First-principles data

[r2SCAN+rVV10] 2H-CuAlO2 (space group P63/mmc), (10-10) surface: E_surf = 1.4 J/m²
[DFT-r2SCAN] TaBeGa (space group Imma), (011) surface: E_surf = 2.1 J/m²
[DFT-r2SCAN] MgGe2O5 (space group Cmcm), (110) surface: E_surf = 0.8 J/m²
[r2SCAN+rVV10] Ca4 N2 S1 (space group I4_1/amd), (110)-oriented surface: E_surf = 1.0 J/m²
[DFT-r2SCAN] Hf1 Se1 Sn1 (space group P4/nmm), (111)-oriented surface: E_surf = 0.5 J/m²
[r2SCAN+rVV10] LiScSeS (space group P3m1), (10-13) surface: E_surf = 0.6 J/m²
[DFT-r2SCAN] BaSiF6 (space group F-43m), (551) surface: E_surf = 0.3 J/m²
[r2SCAN+rVV10] Hg4 S3 Se1 (space group Pmn2_1), (120)-oriented surface (remark: perhaps lowered by a distortion): E_surf = 0.3 J/m²
[DFT-r2SCAN] Ca1 Cu1 Pd2 (space group I4/mmm), (114)-oriented surface: E_surf = 0.9 J/m²
[DFT-r2SCAN] CsAg3Cu4Al8Te16 (space group I-4), (114) surface (remark: perhaps lowered by a distortion): E_surf = 0.2 J/m²
[r2SCAN+rVV10] Ga1 Ge6 Te8 (space group R-3), (11-23)-oriented surface (remark: perhaps lowered by a distortion): E_surf = 0.3 J/m²
[r2SCAN+rVV10] Cd2 Mg1 Se3 (space group Cc), (101)-oriented surface: E_surf = 0.5 J/m²
[r2SCAN+rVV10] Ag3Sn3Se8 (space group R-3m), (01-15) surface: E_surf = 0.4 J/m²
[DFT-r2SCAN] Co1 F8 Na6 (space group Fm-3m), (210)-oriented surface: E_surf = 0.6 J/m²
[DFT-r2SCAN] Cu1 In8 Te16 Y7 (space group Cm), (001)-oriented surface (remark: perhaps lowered by a distortion): E_surf = 0.3 J/m²
[r2SCAN+U] manganese molybdate (MnMoO4) (space group P-1), (100)-oriented surface: E_surf = 0.3 J/m²
[DFT-r2SCAN] Al1 Ho3 N1 (space group Pm-3m), (110)-oriented surface: E_surf = 1.5 J/m²
[DFT-r2SCAN] Ba4CaCuSi8B4O28 (space group Fmm2), (100) surface: E_surf = 1.1 J/m²
[DFT-r2SCAN] Co5 Ga2 Sm2 (space group R-3m), (11-29)-oriented surface: E_surf = 1.5 J/m²
[DFT-r2SCAN] Cd1 Cs1 Te3 Y1 (space group Cmcm), (130)-oriented surface: E_surf = 0.3 J/m²
[DFT-r2SCAN] Cu2 Ge2 Tm1 (space group I4/mmm), (104)-oriented surface: E_surf = 1.2 J/m²
[DFT-r2SCAN] Cu2 Ge1 S2 Te1 (space group Cmc2_1), (010)-oriented surface: E_surf = 0.3 J/m²
[DFT-r2SCAN] Sc2(CN2)3 (space group R-3c), (11-20) surface: E_surf = 0.7 J/m²
[r2SCAN+rVV10] Cu1 In1 S5 Zn3 (space group P1), (010)-oriented surface: E_surf = 0.6 J/m²